Relaxed structures from a DFT study of Sb on N's site in AlN (P63mc)

They can include metastable forms and reference structures, such as a clean host or a free molecule. Learned potentials proposed many of the starting structures, and made any amorphous part.

A periodic cell (Al80N79Sb, charge -1, net moment 1 μB), relaxed in HSE06:
160
Lattice="-12.4285 0 0 6.2142 -5.3817 9.9579 -1.5536 13.4542 0" pbc="T T T"
Al -12.427 1.79 0.015
Al -9.318 1.786 0.008
Al -6.222 1.811 0.021
Al -3.107 1.813 0.032
Al -7.773 4.49 0.008
Al -4.657 4.493 0.018
Al -6.209 7.166 0.012
Al -3.109 7.166 0
Al -7.775 9.866 0.021
Al -1.547 9.867 0.013
Al -12.429 12.555 0.029
Al -9.332 12.556 0.019
N -0.075 7.221 1.733
N -10.872 4.403 1.755
N -9.249 7.217 1.756
N -10.876 -0.91 1.921
N -7.773 -0.9 1.916
N -4.658 -0.884 1.889
N -1.557 -0.902 1.898
N -9.321 1.781 1.904
N -6.221 1.808 1.92
N -3.103 1.807 1.922
N 0.003 1.777 1.906
N -7.782 4.494 1.914
N -4.654 4.492 1.919
N -1.537 4.477 1.882
Al -10.88 6.283 1.947
N -6.203 7.172 1.903
N -3.112 7.179 1.878
N -10.863 9.852 1.884
N -7.765 9.871 1.909
N -4.677 9.878 1.869
N -1.56 9.869 1.889
Al -10.874 0.882 2.498
Al -7.766 0.893 2.493
Al -4.66 0.906 2.485
Al -1.557 0.887 2.487
Al -9.339 3.583 2.487
Al -6.218 3.603 2.504
Al -3.093 3.601 2.507
Al 0.016 3.581 2.485
Al -7.773 6.298 2.49
Al -4.643 6.293 2.51
Al -1.548 6.284 2.471
Al -9.315 8.959 2.492
Al -6.211 8.971 2.482
Al -3.124 8.979 2.462
Al -0.003 8.966 2.48
Al -10.876 11.64 2.501
Al -1.563 11.645 2.507
Al -7.758 11.668 2.478
Al -4.668 11.661 2.477
N -1.684 6.228 4.333
Sb 1.448 6.339 4.348
N -3.19 9.022 4.335
N -0.027 9.126 4.344
N -9.31 -1.795 4.397
N -6.184 -1.752 4.382
N -3.131 -1.78 4.385
N -0.03 -1.794 4.403
N -7.738 0.868 4.391
N -4.661 0.917 4.39
N -1.588 0.86 4.387
N 1.554 0.857 4.398
N -9.278 3.473 4.39
N -0.041 3.452 4.388
N -6.215 3.603 4.402
N -3.105 3.582 4.403
N -7.657 6.3 4.393
N -4.631 6.302 4.401
N -6.216 8.98 4.39
N -9.241 9.074 4.395
Al -7.759 -0.915 4.965
Al -4.653 -0.863 4.977
Al -1.571 -0.917 4.972
Al 1.543 -0.941 4.981
Al -9.292 1.71 4.975
Al -0.034 1.7 4.976
Al -6.211 1.806 4.971
Al -3.109 1.799 4.974
Al -7.787 4.5 4.976
Al -4.646 4.512 4.967
Al -1.532 4.489 4.967
Al -6.137 7.19 4.988
Al -3.089 7.246 5.017
Al -1.615 9.84 5.017
Al -7.718 9.937 4.977
Al -4.684 9.888 4.968
Al 1.558 9.854 4.982
Al 1.551 4.108 5.128
Al -9.001 7.367 5.132
Al -0.504 7.474 5.196
N -6.2 -3.58 6.88
N -3.108 -3.593 6.873
N 3.106 -3.593 6.897
N -0.017 -3.539 6.944
N -7.769 -0.913 6.861
N -4.656 -0.888 6.888
N -1.559 -0.896 6.869
N 1.552 -0.901 6.885
N -6.214 1.793 6.882
N -3.107 1.799 6.885
N -0.003 1.773 6.875
N 3.11 1.774 6.871
N -7.781 4.493 6.878
N -4.664 4.496 6.863
N -1.54 4.496 6.878
N -6.208 7.18 6.892
N -3.147 7.168 6.942
N 1.556 4.388 6.988
N -9.242 7.222 6.991
N -0.052 7.214 7.052
Al -6.219 -1.795 7.447
Al -3.093 -1.806 7.447
Al -7.774 0.874 7.438
Al -1.551 0.884 7.449
Al -6.214 3.606 7.429
Al -3.105 3.613 7.432
Al 1.556 6.278 7.401
Al -0.007 -1.768 7.495
Al 3.102 -1.797 7.469
Al -4.658 0.904 7.465
Al 1.554 0.889 7.469
Al -0.029 3.559 7.511
Al 3.134 3.555 7.511
Al -7.736 6.273 7.522
Al -4.675 6.276 7.495
Al -1.587 6.281 7.532
Al -6.209 8.97 7.478
Al -3.102 8.968 7.487
Al -0.019 9.009 7.537
Al 3.114 9.006 7.523
N -6.233 -1.813 9.328
N -3.081 -1.815 9.333
N -1.53 0.883 9.332
N 4.636 0.877 9.317
N -6.215 3.619 9.313
N -3.106 3.619 9.319
N 1.561 6.275 9.345
N -4.661 -4.487 9.379
N -1.552 -4.485 9.393
N 1.554 -4.451 9.425
N 4.656 -4.468 9.408
N -0.001 -1.773 9.398
N 3.103 -1.787 9.372
N -4.658 0.897 9.396
N 1.553 0.897 9.365
N -0.021 3.573 9.393
N 3.124 3.576 9.389
N -7.756 6.276 9.401
N -4.673 6.278 9.392
N -1.571 6.271 9.419
Al -6.276 1.831 9.844
Al -4.658 -0.966 9.857
Al 4.663 -0.901 9.946
Al -3.047 1.834 9.856
Al -4.66 4.482 9.949
Al 1.55 4.487 9.931
Al 0.007 7.179 9.931
Al 3.102 7.17 9.951

A periodic cell (Al80N79Sb, charge +1, net moment 1 μB), relaxed in HSE06:
160
Lattice="-12.4285 0 0 6.2142 -5.3817 9.9579 -1.5536 13.4542 0" pbc="T T T"
Al -12.434 1.774 0.009
Al -9.31 1.77 0.003
Al -6.217 1.796 0.019
Al -3.11 1.803 0.023
Al -7.761 4.477 0.002
Al -4.661 4.48 0.008
Al -1.561 4.478 0.001
Al -6.199 7.168 0.002
Al -3.121 7.169 0.002
Al -7.761 9.881 0.013
Al -1.559 9.88 0.011
Al -12.425 12.558 0.012
Al -9.321 12.556 0.018
Al -10.868 6.275 1.666
N -10.873 4.405 1.777
N -9.255 7.215 1.775
N -0.057 7.211 1.783
N -10.872 -0.907 1.905
N -7.766 -0.907 1.912
N -4.654 -0.887 1.899
N -1.564 -0.9 1.894
N -9.315 1.773 1.897
N -6.217 1.795 1.915
N -3.107 1.803 1.915
N -0.002 1.774 1.901
N -7.777 4.487 1.907
N -4.661 4.481 1.909
N -1.544 4.489 1.907
N -6.206 7.176 1.891
N -3.113 7.178 1.892
N -10.874 9.851 1.901
N -7.758 9.875 1.903
N -4.661 9.872 1.894
N -1.56 9.873 1.899
Al -10.873 0.884 2.488
Al -7.761 0.885 2.495
Al -4.659 0.903 2.498
Al -1.565 0.889 2.488
Al -9.321 3.566 2.481
Al -6.217 3.587 2.502
Al -3.104 3.591 2.504
Al 0.001 3.568 2.482
Al -7.758 6.286 2.482
Al -4.66 6.277 2.481
Al -1.562 6.287 2.484
Al -9.308 8.978 2.484
Al -6.208 8.969 2.481
Al -3.112 8.972 2.482
Al -0.011 8.977 2.488
Al -10.874 11.651 2.495
Al -7.754 11.67 2.489
Al -4.666 11.661 2.49
Al -1.562 11.667 2.481
Sb 1.55 6.272 4.221
N -9.32 -1.801 4.392
N -6.178 -1.754 4.391
N -3.121 -1.794 4.397
N -0.025 -1.751 4.379
N -7.733 0.856 4.396
N -4.655 0.912 4.405
N -1.597 0.868 4.39
N 1.555 0.872 4.392
N -9.266 3.458 4.383
N -0.057 3.46 4.382
N -6.217 3.581 4.404
N -3.105 3.59 4.405
N -7.65 6.29 4.385
N -4.66 6.269 4.374
N -1.672 6.295 4.386
N -6.201 8.972 4.389
N -3.12 8.981 4.391
N -9.246 9.083 4.386
N -0.077 9.083 4.39
Al -7.758 -0.924 4.97
Al -4.647 -0.868 4.994
Al -1.577 -0.901 4.974
Al 1.552 -0.916 4.978
Al -9.281 1.699 4.976
Al -0.041 1.699 4.973
Al -6.209 1.79 4.988
Al -3.113 1.803 4.989
Al -7.777 4.485 4.975
Al -4.662 4.486 4.968
Al -1.543 4.491 4.976
Al -6.142 7.181 4.984
Al -3.179 7.186 4.984
Al -7.708 9.941 4.976
Al -4.664 9.873 4.978
Al -1.61 9.948 4.983
Al 1.553 9.862 4.986
Al 1.552 4.045 5.098
Al -8.96 7.393 5.101
Al -0.361 7.394 5.111
N -6.204 -3.589 6.875
N -3.107 -3.596 6.875
N -0.011 -3.578 6.885
N 3.106 -3.594 6.888
N -7.772 -0.913 6.867
N -4.656 -0.887 6.918
N -1.552 -0.905 6.868
N 1.551 -0.907 6.88
N -6.209 1.789 6.913
N -3.11 1.795 6.914
N 0.002 1.779 6.871
N 3.106 1.778 6.873
N 1.553 4.425 6.934
N -7.78 4.49 6.875
N -4.661 4.498 6.865
N -1.54 4.494 6.876
N -9.276 7.204 6.937
N -6.206 7.177 6.885
N -3.115 7.179 6.885
N -0.05 7.21 6.947
Al -3.089 -1.81 7.449
Al -7.78 0.873 7.447
Al -1.541 0.878 7.448
Al -6.215 3.61 7.438
Al -3.106 3.615 7.438
Al 1.55 6.278 7.435
Al -6.227 -1.802 7.451
Al -0.002 -1.79 7.48
Al 3.103 -1.797 7.471
Al -4.658 0.901 7.495
Al 1.553 0.884 7.469
Al -0.025 3.564 7.5
Al 3.131 3.563 7.501
Al -7.743 6.27 7.506
Al -4.66 6.282 7.483
Al -1.58 6.272 7.511
Al -6.21 8.969 7.476
Al -3.108 8.97 7.479
Al -0.007 9.006 7.515
Al 3.109 9 7.508
N -6.245 -1.822 9.337
N -3.074 -1.825 9.336
N -1.52 0.878 9.334
N 4.629 0.878 9.334
N -6.22 3.628 9.329
N -3.1 3.631 9.329
N 1.55 6.276 9.343
N -4.661 -4.486 9.372
N -1.545 -4.494 9.376
N 1.554 -4.469 9.397
N 4.651 -4.48 9.39
N 0.001 -1.796 9.378
N 3.104 -1.794 9.373
N 1.554 0.889 9.366
N -0.009 3.58 9.384
N 3.116 3.581 9.383
N -7.765 6.283 9.388
N -4.66 6.283 9.378
N -1.556 6.282 9.392
N -4.659 0.896 9.499
Al -4.659 -1.023 9.849
Al -3 1.858 9.848
Al -6.317 1.855 9.851
Al -4.661 4.492 9.955
Al 1.553 4.487 9.951
Al 0.005 7.182 9.956
Al 3.097 7.174 9.953

A periodic cell (Al80N79Sb, charge +2, net moment 2 μB), relaxed in HSE06:
160
Lattice="-12.4285 0 0 6.2142 -5.3817 9.9579 -1.5536 13.4542 0" pbc="T T T"
Al -12.435 1.77 0.01
Al -6.218 1.796 0.021
Al -3.111 1.806 0.031
Al -4.662 4.479 0.007
Al -6.198 7.168 0.004
Al -3.124 7.169 0.004
Al -7.758 9.884 0.016
Al -4.662 9.868 0.004
Al -1.562 9.884 0.013
Al -12.425 12.56 0.011
Al -9.32 12.558 0.017
Al -6.208 12.565 0.01
Al -3.118 12.556 0.006
Al -10.875 6.254 1.592
N -10.874 4.396 1.76
N -9.276 7.205 1.794
N -0.044 7.206 1.794
N -10.872 -0.905 1.903
N -7.765 -0.905 1.91
N -4.654 -0.887 1.906
N -1.565 -0.9 1.9
N -9.315 1.77 1.892
N -6.216 1.796 1.916
N -3.108 1.804 1.921
N -0.003 1.772 1.901
N -7.778 4.487 1.903
N -4.661 4.481 1.908
N -1.543 4.489 1.904
N -6.212 7.173 1.899
N -3.11 7.175 1.899
N -10.875 9.859 1.898
N -7.76 9.875 1.905
N -4.662 9.869 1.902
N -1.559 9.873 1.901
Al -10.872 0.885 2.486
Al -7.759 0.887 2.494
Al -4.66 0.905 2.502
Al -1.566 0.889 2.49
Al -9.32 3.559 2.465
Al -6.217 3.586 2.499
Al -3.105 3.592 2.502
Al -0.001 3.562 2.469
Al -7.764 6.281 2.466
Al -4.661 6.274 2.475
Al -1.557 6.283 2.467
Al -9.314 8.987 2.476
Al -6.211 8.97 2.481
Al -3.11 8.974 2.482
Al -0.008 8.987 2.477
Al -10.874 11.66 2.493
Al -7.756 11.674 2.489
Al -4.666 11.662 2.496
Al -1.561 11.672 2.48
Sb 1.551 6.268 4.149
N -9.321 -1.786 4.39
N -3.121 -1.798 4.402
N -6.181 -1.747 4.392
N -0.022 -1.744 4.378
N -7.734 0.868 4.395
N -4.656 0.917 4.41
N -1.596 0.875 4.392
N 1.554 0.884 4.391
N -9.275 3.477 4.375
N -0.051 3.477 4.377
N -6.221 3.591 4.404
N -3.101 3.599 4.406
N -7.735 6.296 4.384
N -4.661 6.269 4.373
N -1.587 6.299 4.385
N -6.211 8.966 4.388
N -3.109 8.974 4.391
N -9.261 9.091 4.383
N -0.061 9.091 4.384
Al -7.759 -0.911 4.971
Al -4.646 -0.865 4.995
Al -1.577 -0.897 4.974
Al 1.552 -0.903 4.979
Al -9.282 1.705 4.974
Al -0.042 1.704 4.972
Al -6.209 1.795 4.991
Al -3.113 1.806 4.991
Al -7.782 4.476 4.982
Al -4.662 4.483 4.972
Al -1.54 4.48 4.984
Al -6.159 7.179 4.977
Al -3.164 7.183 4.976
Al -4.664 9.867 4.977
Al 1.553 9.893 4.992
Al -7.707 9.953 4.972
Al -1.61 9.962 4.98
Al 1.552 4.03 5.109
Al -8.955 7.461 5.155
Al -0.371 7.464 5.16
N -6.211 -3.595 6.868
N -3.106 -3.603 6.87
N -0.003 -3.583 6.879
N 3.106 -3.587 6.89
N -7.773 -0.907 6.867
N -4.657 -0.889 6.92
N -1.549 -0.904 6.868
N 1.551 -0.902 6.88
N -6.21 1.793 6.918
N -3.11 1.796 6.919
N 0.002 1.786 6.87
N 3.104 1.786 6.872
N 1.553 4.437 6.927
N -7.783 4.492 6.877
N -4.661 4.499 6.867
N -1.538 4.495 6.878
N -9.29 7.206 6.945
N -6.216 7.173 6.873
N -3.104 7.175 6.873
N -0.033 7.21 6.948
Al -6.231 -1.803 7.445
Al -3.085 -1.814 7.442
Al -7.783 0.878 7.447
Al -1.54 0.879 7.449
Al -6.214 3.613 7.441
Al -3.107 3.615 7.442
Al 0 -1.789 7.479
Al 3.102 -1.788 7.474
Al -4.659 0.9 7.488
Al 1.552 0.887 7.47
Al -0.025 3.565 7.507
Al 3.131 3.565 7.507
Al -7.744 6.267 7.513
Al -4.659 6.284 7.476
Al -1.577 6.268 7.517
Al 1.552 6.275 7.46
Al -6.212 8.968 7.471
Al -3.105 8.968 7.475
Al 0 9.018 7.531
Al 3.103 9.013 7.526
N -6.251 -1.829 9.331
N -3.069 -1.831 9.329
N -1.52 0.879 9.339
N 4.627 0.881 9.338
N -6.222 3.632 9.334
N -3.099 3.632 9.336
N -4.662 -4.487 9.366
N -1.541 -4.496 9.37
N 1.555 -4.47 9.403
N 4.647 -4.481 9.398
N 0.003 -1.798 9.375
N 3.103 -1.794 9.374
N 1.553 0.891 9.369
N -0.008 3.581 9.388
N 3.113 3.583 9.388
N -7.768 6.286 9.389
N -4.659 6.288 9.37
N -1.552 6.284 9.392
N 1.549 6.275 9.355
N -4.66 0.893 9.503
Al -4.659 -1.044 9.829
Al -6.323 1.861 9.841
Al -2.998 1.861 9.842
Al -3.094 -3.617 9.954
Al -1.546 -0.909 9.953
Al 4.652 -0.906 9.954
Al -4.661 4.5 9.952

A periodic cell (Al80N79Sb, charge +3, net moment 3 μB), relaxed in HSE06:
160
Lattice="-12.4285 0 0 6.2142 -5.3817 9.9579 -1.5536 13.4542 0" pbc="T T T"
Al -12.436 1.77 0.011
Al -6.216 1.795 0.021
Al -3.113 1.805 0.033
Al -4.662 4.478 0.003
Al -6.193 7.169 0.005
Al -3.129 7.17 0.005
Al -7.759 9.887 0.024
Al -4.662 9.87 0.016
Al -1.562 9.888 0.021
Al -12.423 12.563 0.015
Al -9.322 12.561 0.019
Al -6.209 12.567 0.022
Al -3.118 12.558 0.018
Al -10.875 6.279 1.521
N -10.875 4.431 1.787
N -9.276 7.204 1.787
N -0.045 7.205 1.787
N -10.871 -0.9 1.906
N -7.768 -0.903 1.913
N -4.655 -0.889 1.914
N -1.563 -0.899 1.909
N -9.316 1.78 1.896
N -6.215 1.795 1.916
N -3.109 1.802 1.922
N -0.002 1.781 1.906
N -7.774 4.488 1.899
N -4.661 4.48 1.905
N -1.546 4.489 1.9
N -6.21 7.175 1.897
N -3.112 7.176 1.898
N -10.875 9.858 1.896
N -7.762 9.874 1.914
N -4.662 9.87 1.911
N -1.557 9.873 1.909
Al -10.871 0.889 2.483
Al -7.758 0.889 2.489
Al -4.66 0.903 2.505
Al -1.567 0.891 2.489
Al -9.313 3.567 2.453
Al -6.214 3.584 2.495
Al -3.108 3.589 2.499
Al -0.007 3.57 2.458
Al -7.755 6.279 2.457
Al -4.661 6.27 2.472
Al -1.567 6.281 2.457
Al -9.314 8.985 2.463
Al -6.21 8.969 2.484
Al -3.111 8.973 2.484
Al -0.008 8.985 2.464
Al -10.875 11.66 2.492
Al -7.759 11.674 2.491
Al -4.666 11.662 2.502
Al -1.558 11.673 2.482
Sb 1.549 6.265 4.06
N -9.322 -1.799 4.391
N -6.194 -1.764 4.395
N -3.118 -1.798 4.406
N -0.009 -1.758 4.38
N -7.74 0.875 4.393
N -4.658 0.907 4.415
N -1.587 0.882 4.393
N 1.556 0.897 4.39
N -9.297 3.53 4.374
N -0.026 3.531 4.376
N -6.222 3.585 4.403
N -3.1 3.591 4.405
N -7.72 6.283 4.377
N -4.661 6.26 4.369
N -1.602 6.286 4.377
N -9.29 9.023 4.38
N -6.215 8.961 4.391
N -3.105 8.968 4.392
N -0.033 9.025 4.381
Al -7.765 -0.911 4.971
Al -4.65 -0.877 4.996
Al -1.57 -0.901 4.973
Al 1.556 -0.901 4.979
Al -9.28 1.714 4.968
Al -0.04 1.713 4.966
Al -6.207 1.791 4.992
Al -3.115 1.799 4.993
Al -7.764 4.479 4.989
Al -4.662 4.477 4.971
Al -1.557 4.482 4.991
Al -6.147 7.175 4.976
Al -3.176 7.179 4.975
Al -7.719 9.935 4.969
Al -4.663 9.867 4.979
Al -1.6 9.946 4.975
Al 1.552 9.882 5
Al 1.554 3.973 5.187
Al -8.903 7.426 5.183
Al -0.424 7.432 5.186
N -6.219 -3.603 6.865
N -3.105 -3.604 6.872
N 0.005 -3.591 6.872
N 3.106 -3.591 6.891
N -7.776 -0.906 6.866
N -4.659 -0.894 6.923
N -1.545 -0.905 6.867
N 1.553 -0.897 6.877
N -6.212 1.793 6.92
N -3.109 1.795 6.921
N 0.007 1.802 6.861
N 3.1 1.803 6.863
N 1.553 4.45 6.947
N -7.78 4.494 6.88
N -4.66 4.499 6.865
N -1.54 4.495 6.881
N -9.296 7.193 6.947
N -6.22 7.172 6.872
N -3.099 7.172 6.871
N -0.027 7.197 6.949
Al -6.235 -1.806 7.444
Al -3.084 -1.815 7.441
Al -7.787 0.879 7.441
Al -1.534 0.879 7.442
Al -6.211 3.614 7.441
Al -3.11 3.615 7.442
Al 0.005 -1.793 7.474
Al 3.1 -1.789 7.474
Al -4.66 0.897 7.477
Al 1.553 0.891 7.467
Al -0.036 3.57 7.526
Al 3.143 3.57 7.526
Al -7.738 6.262 7.529
Al -4.659 6.284 7.476
Al -1.582 6.263 7.531
Al 1.552 6.279 7.484
Al -6.212 8.968 7.472
Al -3.103 8.968 7.475
Al 0.002 9.014 7.535
Al 3.099 9.009 7.531
N -6.25 -1.827 9.336
N -3.071 -1.827 9.335
N -1.512 0.88 9.333
N 4.619 0.881 9.333
N -6.223 3.637 9.334
N -3.097 3.637 9.336
N -4.663 -4.484 9.368
N -1.541 -4.494 9.369
N 1.556 -4.475 9.403
N 4.648 -4.483 9.401
N 0.005 -1.801 9.37
N 3.102 -1.797 9.371
N 1.553 0.892 9.364
N -0.007 3.584 9.398
N 3.113 3.586 9.398
N -7.768 6.288 9.398
N -4.659 6.291 9.369
N -1.552 6.286 9.401
N 1.55 6.277 9.368
N -4.661 0.898 9.496
Al -4.659 -1.041 9.819
Al -6.336 1.867 9.821
Al -2.985 1.867 9.821
Al -1.539 -0.909 9.947
Al 4.646 -0.907 9.949
Al -4.661 4.504 9.949
Al -3.093 -3.616 9.952

A periodic cell (Al80N79Sb, charge +4), relaxed in HSE06:
160
Lattice="-12.4285 0 0 6.2142 -5.3817 9.9579 -1.5536 13.4542 0" pbc="T T T"
Al -4.658 4.473 0.012
Al -6.187 7.168 0.003
Al -3.112 7.179 0.001
Al -10.867 9.891 0.001
Al -7.75 9.878 0.03
Al -4.662 9.867 0.016
Al -1.563 9.882 0.003
Al -9.32 12.56 0.042
Al -6.208 12.563 0.042
Al -3.121 12.553 0.008
Al -6.22 1.797 0.057
Al -3.095 1.807 0.06
Al -10.852 6.23 1.468
N -10.875 4.407 1.748
N -9.315 7.184 1.815
N -10.87 -0.901 1.888
N -7.766 -0.894 1.931
N -4.659 -0.89 1.936
N -1.571 -0.9 1.896
N -9.311 1.775 1.897
N -6.219 1.8 1.947
N -3.107 1.806 1.947
N -0.005 1.77 1.888
N -7.771 4.484 1.897
N -4.664 4.479 1.917
N -1.539 4.494 1.908
N -6.222 7.17 1.9
N -3.084 7.174 1.917
N -10.881 9.87 1.896
N -7.771 9.861 1.916
N -4.66 9.86 1.913
N -1.552 9.867 1.895
N 0.124 7.127 2.199
Al -9.321 3.57 2.441
Al -1.564 6.265 2.449
Al -10.873 0.888 2.476
Al -7.762 0.896 2.518
Al -4.664 0.905 2.524
Al -1.562 0.888 2.494
Al 0.001 3.55 2.456
Al -6.22 3.587 2.514
Al -3.107 3.594 2.504
Al -7.785 6.275 2.459
Al -4.673 6.272 2.459
Al -9.333 8.98 2.472
Al -6.218 8.965 2.486
Al -3.104 8.982 2.476
Al 0.001 9.043 2.525
Al -10.877 11.673 2.496
Al -7.765 11.664 2.501
Al -4.665 11.658 2.5
Al -1.56 11.693 2.457
Sb 0.884 6.416 4.051
N -9.326 -1.771 4.391
N -6.204 -1.774 4.402
N -3.119 -1.806 4.403
N -0.034 -1.668 4.354
N -7.745 0.899 4.436
N -1.601 0.892 4.393
N 1.557 0.901 4.38
N -9.32 3.55 4.351
N -0.068 3.458 4.369
N -6.234 3.598 4.438
N -3.099 3.628 4.409
N -7.828 6.3 4.371
N -4.678 6.274 4.362
N -1.373 6.326 4.434
N -9.33 9.048 4.375
N -6.223 8.959 4.386
N -3.086 8.973 4.394
N -0.106 9.184 4.413
N -4.67 0.92 4.456
Al -1.649 10.083 4.948
Al -7.768 -0.905 4.969
Al -4.658 -0.894 4.983
Al -1.598 -0.868 4.973
Al 1.559 -0.875 4.978
Al -0.035 1.699 4.976
Al -9.311 1.754 4.964
Al -6.217 1.805 5.022
Al -3.106 1.819 4.983
Al 1.513 4.114 5.03
Al -1.53 4.441 5.021
Al -7.809 4.496 4.97
Al -4.666 4.49 4.972
Al -6.228 7.177 4.968
Al -3.229 7.203 4.972
Al -7.748 9.908 4.968
Al -4.682 9.862 4.976
Al 1.532 9.92 5.014
Al -9.157 7.377 5.079
Al -0.708 7.81 5.458
N 0.025 -3.635 6.845
N -3.057 7.172 6.842
N -6.218 -3.61 6.862
N -3.094 -3.623 6.864
N 3.106 -3.58 6.908
N -7.777 -0.914 6.865
N -4.649 -0.922 6.909
N -1.54 -0.917 6.867
N 1.554 -0.902 6.881
N -3.085 1.801 6.908
N 0.01 1.788 6.873
N 3.087 1.807 6.865
N -7.798 4.506 6.862
N -4.643 4.513 6.861
N -1.536 4.492 6.895
N 1.535 4.488 6.855
N -9.339 7.19 6.896
N -6.216 7.164 6.863
N -0.04 7.235 7.028
N -6.202 1.796 7.073
Al -6.236 -1.822 7.434
Al -3.072 -1.837 7.436
Al -7.847 0.85 7.421
Al -4.586 0.852 7.419
Al -1.519 0.873 7.449
Al -6.216 3.695 7.414
Al 0.012 -1.798 7.476
Al 3.103 -1.789 7.488
Al 1.548 0.888 7.477
Al -3.103 3.612 7.454
Al -0.01 3.567 7.499
Al 3.107 3.591 7.484
Al -7.771 6.286 7.488
Al -4.654 6.295 7.471
Al 1.537 6.286 7.487
Al -6.214 8.961 7.462
Al -3.1 8.966 7.487
Al 3.101 8.996 7.509
Al -1.568 6.242 7.572
Al 0.041 9.049 7.629
N -6.254 -1.84 9.322
N -3.055 -1.847 9.322
N -1.508 0.875 9.34
N 4.635 0.876 9.347
Al -6.248 1.827 9.306
N -6.211 3.642 9.332
N -3.096 3.631 9.344
N -4.656 -4.489 9.357
N -1.528 -4.502 9.372
N 4.643 -4.493 9.386
N 0.012 -1.813 9.368
N 3.109 -1.795 9.387
N 1.569 0.889 9.38
N 0.002 3.582 9.382
N 3.108 3.586 9.373
N -7.773 6.285 9.371
N -4.647 6.293 9.36
N -1.555 6.28 9.428
N 1.543 6.27 9.371
N 1.56 -4.462 9.465
N -4.631 0.875 9.475
Al -4.653 -1.095 9.811
Al -2.962 1.872 9.846
Al -1.534 -0.918 9.948
Al -6.223 -3.629 9.955
Al -3.087 -3.63 9.956
Al 4.66 -0.916 9.954
Al -6.211 7.178 9.954

A periodic cell (Al80N79Sb, charge +5, net moment 1 μB), relaxed in HSE06:
160
Lattice="-12.4285 0 0 6.2142 -5.3817 9.9579 -1.5536 13.4542 0" pbc="T T T"
Al -12.432 1.767 0.006
Al -9.307 1.768 0.014
Al -1.56 4.469 0.004
Al -3.125 7.173 0
Al -7.751 9.865 0.042
Al -4.664 9.869 0.015
Al -1.564 9.886 0.003
Al -3.116 12.561 0.008
Al -6.211 1.786 0.053
Al -3.092 1.804 0.056
Al -9.313 12.562 0.05
Al -6.201 12.56 0.056
Al -10.861 6.264 1.588
N -10.884 4.448 1.823
N -9.303 7.201 1.821
N -10.858 -0.889 1.879
N -7.768 -0.893 1.935
N -4.657 -0.889 1.94
N -1.569 -0.89 1.896
N -9.312 1.793 1.91
N -6.22 1.788 1.939
N -3.112 1.8 1.941
N -0.004 1.789 1.9
N -7.772 4.482 1.897
N -4.681 4.46 1.9
N -1.559 4.497 1.913
N -6.238 7.177 1.886
N -3.12 7.17 1.918
N -10.885 9.868 1.9
N -7.768 9.87 1.921
N -4.66 9.866 1.916
N -1.554 9.874 1.917
N 0.083 7.128 2.269
Al -4.714 6.25 2.424
Al -1.552 11.716 2.429
Al -10.872 0.902 2.478
Al -7.767 0.899 2.525
Al -4.665 0.903 2.531
Al -1.561 0.9 2.494
Al -9.327 3.59 2.464
Al -6.232 3.574 2.514
Al -3.121 3.587 2.499
Al -0.011 3.575 2.466
Al -7.789 6.275 2.456
Al -1.606 6.26 2.472
Al -9.322 8.983 2.47
Al -6.218 8.966 2.485
Al -3.116 8.974 2.459
Al -0.006 9.027 2.471
Al -10.877 11.673 2.496
Al -7.763 11.668 2.509
Al -4.662 11.663 2.502
N 0 -1.681 4.333
N -4.767 6.227 4.33
Sb 0.638 6.808 4.297
N -9.342 -1.804 4.393
N -6.204 -1.771 4.407
N -3.103 -1.806 4.404
N -7.766 0.9 4.442
N -1.583 0.904 4.396
N 1.554 0.916 4.382
N -9.354 3.603 4.374
N -6.254 3.573 4.439
N -3.115 3.616 4.406
N -0.057 3.55 4.373
N -7.823 6.292 4.369
N -3.062 8.943 4.402
N -9.316 9.041 4.375
N -6.209 8.96 4.388
N -4.672 0.914 4.457
N -1.559 6.362 4.453
N -0.069 8.929 4.453
Al -3.314 7.127 4.839
Al -1.615 10.071 4.842
Al -7.774 -0.91 4.975
Al -4.654 -0.895 4.989
Al -1.581 -0.866 4.967
Al 1.572 -0.858 4.977
Al -0.026 1.748 4.97
Al -9.325 1.785 4.973
Al -6.225 1.788 5.031
Al -3.108 1.811 4.986
Al -7.808 4.498 4.98
Al -4.69 4.458 4.966
Al -1.569 4.476 5.016
Al -6.252 7.177 4.967
Al -7.736 9.911 4.974
Al -4.673 9.866 4.982
Al 1.556 9.892 5.024
Al 1.497 4.219 5.062
Al -9.144 7.356 5.061
Al -1.284 7.919 5.785
N -2.967 7.208 6.767
N -1.511 9.723 6.767
N -6.206 -3.602 6.867
N -3.093 -3.614 6.869
N 3.131 -3.584 6.902
N -7.774 -0.914 6.87
N -4.647 -0.918 6.912
N -1.529 -0.938 6.859
N 1.556 -0.918 6.874
N -3.087 1.786 6.91
N 0.011 1.785 6.867
N 3.085 1.808 6.872
N -7.791 4.507 6.873
N -4.634 4.516 6.858
N -1.539 4.462 6.895
N 1.54 4.489 6.887
N -9.331 7.188 6.889
N -6.195 7.17 6.864
N -0.034 7.196 6.927
N -6.201 1.796 7.084
Al -4.59 0.85 7.438
Al -7.848 0.851 7.429
Al -1.517 0.863 7.446
Al -6.211 3.694 7.424
Al -6.228 -1.814 7.452
Al -3.08 -1.824 7.452
Al 0.019 -1.817 7.454
Al 3.113 -1.791 7.489
Al 1.545 0.882 7.473
Al -3.104 3.589 7.46
Al -0.006 3.552 7.504
Al 3.113 3.588 7.495
Al -7.758 6.286 7.492
Al -4.633 6.296 7.452
Al 1.55 6.28 7.491
Al -6.212 8.968 7.47
Al -3.134 8.985 7.514
Al 3.127 8.993 7.509
Al -1.533 6.166 7.601
Al 0.107 9.012 7.606
N -6.245 -1.824 9.345
N -3.073 -1.832 9.341
N 0.007 -1.838 9.34
N -1.516 0.868 9.335
Al -6.252 1.825 9.324
N -6.21 3.644 9.348
N -3.094 3.624 9.347
N -4.626 6.299 9.339
N -4.652 -4.481 9.362
N -1.532 -4.5 9.374
N 1.565 -4.478 9.436
N 4.653 -4.488 9.385
N 3.109 -1.802 9.382
N 1.558 0.88 9.375
N 4.626 0.879 9.355
N 0.002 3.582 9.384
N 3.11 3.588 9.387
N -7.765 6.289 9.378
N -1.546 6.277 9.433
N 1.545 6.278 9.37
N -4.644 0.885 9.521
Al -4.658 -1.055 9.867
Al -1.535 -0.922 9.947
Al -2.976 1.858 9.866
Al -6.197 7.186 9.945
Al 1.549 -0.923 9.955
Al 0.015 1.783 9.952
Al -4.644 4.511 9.951
